Calculated properties

[r2SCAN] In4Sb3Bi [P-43m], (001) plane strained biaxially by +3%: strain energy per atom = 10.38 meV atom⁻¹, average in-plane stress (tensile positive) = 1.541 GPa
[TM] B1 GaN, (111) plane strained biaxially by -2%: strain energy per atom = 11.22 meV atom⁻¹, average in-plane stress (tensile positive) = -11.20 GPa
[PET-OMat-S (machine-learned potential)] CdHgS2 [P3m1], +1.2% biaxial strain in the (0001) plane: strain energy per atom = 2.098 meV atom⁻¹, average in-plane stress (tensile positive) = 1.047 GPa
[HSE06] Cu2CdSnSeTe3 [Cm], -3% [010] uniaxial strain: strain energy per atom = 5.004 meV atom⁻¹, σ (uniaxial, tension positive) = -1.844 GPa
[MACE-MPA-0 (machine-learned potential)] B2 MnPd [Pm-3m], +2.4% biaxial strain in the (001) plane (remark: not the ground state): strain energy per atom = 4.522 meV atom⁻¹, average in-plane stress (tensile positive) = 2.179 GPa
[r2SCAN] CsRbOsO2F4 [Cm], -3% biaxial strain in the (001) plane: strain energy per atom = 5.638 meV atom⁻¹, average in-plane stress (tensile positive) = -1.721 GPa
[r2SCAN] cubic CaSiO3 perovskite [Pm-3m], +4.5% biaxial strain in the (110) plane: strain energy per atom = 59.09 meV atom⁻¹, average in-plane stress (tensile positive) = 21.30 GPa
[r2SCAN] Rh4Bi4Se3S [R3], +0.8% [11-20] uniaxial strain: strain energy per atom = 0.630 meV atom⁻¹, σ (uniaxial, tension positive) = 1.191 GPa
[PET-MAD-S 1.6 (machine-learned potential)] B3N2P [I-4m2], (110) plane strained biaxially by +0.75%: strain energy per atom = 1.706 meV atom⁻¹, average in-plane stress (tensile positive) = 4.677 GPa
[PBEsol+D3] MgCdSSe [P3m1], (0001) plane strained biaxially by -1.5%: strain energy per atom = 2.895 meV atom⁻¹, average in-plane stress (tensile positive) = -1.269 GPa
[r2SCAN] layered LiNbO2, (10-10) biaxial strain, ε_∥ = +2%, ε_⊥ = 0: strain energy per atom = 8.918 meV atom⁻¹, average in-plane stress (tensile positive) = 7.136 GPa
[r2SCAN] CaPb2SnTe4 [P4/mmm], (001) plane strained biaxially by +1.2%: strain energy per atom = 3.445 meV atom⁻¹, average in-plane stress (tensile positive) = 1.313 GPa
[PET-MAD-S 1.6+D3(BJ) (machine-learned potential)] Mg2PbSiSb4 [I-4], (001) plane strained biaxially by +1.6%: strain energy per atom = 2.507 meV atom⁻¹, average in-plane stress (tensile positive) = 0.762 GPa
[MEAM (force field)] B19 VPt, uniaxial [010] strain of +1.6%, laterally clamped: strain energy per atom = 7.733 meV atom⁻¹, σ (uniaxial, tension positive) = 11.91 GPa
[PBEsol] Rb2PbCd2Se4 [C2/m], +2% uniaxial strain along [010]: strain energy per atom = 1.565 meV atom⁻¹, σ (uniaxial, tension positive) = 0.823 GPa
[LDA] CaCuTeF [P4/nmm], (001) plane strained biaxially by +0.75%: strain energy per atom = 0.611 meV atom⁻¹, average in-plane stress (tensile positive) = 0.722 GPa